DFT results

Calculations on MgLuNi2P2 (space group P-3m1) with LDA yield a volume of 14.4 Å³ per atom.
Calculations on Au3CuAg2 (space group C2/m) with PBEsol yield a density of states within about 0.2 eV of the Fermi energy of 0.258 states/eV per atom.